First-principles data

At the r²SCAN on r²SCAN+rVV10 geometries level, a free-standing (001) film of 6 cation layers cut from polar orthorhombic (Pca21) ZrO2 (polar axis c, with 1 × (O²⁻ added on the positive face and O²⁻ taken off on the negative face) per 27 Å² cell, faces named by its polarization as cut) (remark: not checked against measurements) shows a parent bulk phase energy with the monoclinic (P21/c) bulk set to zero of 50.0 meV per cation.

According to LDA on r²SCAN+rVV10 geometries, a Pca2_1 Hf₀.₅Zr₀.₅O₂ (001) slab in vacuum (2 cation layers) (alternating hafnium and zirconium planes, polar c axis, oxygen replaced with fluorine in a 1:2 ratio, 2 O replaced for every 26 Å² of each face, faces designated by the polarization as cut) (remark: not checked against measurements) has a parent bulk phase energy with the monoclinic (P21/c) bulk set to zero of 43.9 meV per cation.